DFT results

compound, symmetry, theory, remark, ω_max(Γ) [cm^-1]
Cu₂In₃, P-3m1, MACE-MPA-0 (machine-learned potential), without LO-TO splitting, 158
Ga₃BNSb₃, Amm2, r²SCAN, without LO-TO splitting, 620
V₂Pt₂S₆TeSe, Cm, r2SCAN+D3(BJ), without LO-TO splitting, 444
PdMnO₂, R-3m, GGA-PBEsol, doubtful; without LO-TO splitting, 661